DFT results

1. BaGaF5 (space group P212121), S(F) defect, 4a site at (0.02, 0.86, 0.0): r²SCAN with HSE06 band edges (remark: further charges may be stable) (3+/+) CTL above the VBM 2.65 eV, (3+/+) CTL below the CBM 5.89 eV, (+/0) CTL above the VBM 3.47 eV, (+/0) CTL below the CBM 5.07 eV, (0/-) CTL above the VBM 4.29 eV, (0/-) CTL below the CBM 4.25 eV